DFT results

## cubic LiPd$_{2}$Sn (Fm-3m)
PET-MAD-S 1.6 (machine-learned potential) results
lowest optical phonon at the zone centre (negative if imaginary): 114.0 cm⁻¹

## InF3 (Pm-3m), on the lattice of ScF3
CHGNet 0.3.0+D3(BJ) (machine-learned potential) results
lowest optical phonon at the zone centre (negative if imaginary): -117.2 cm⁻¹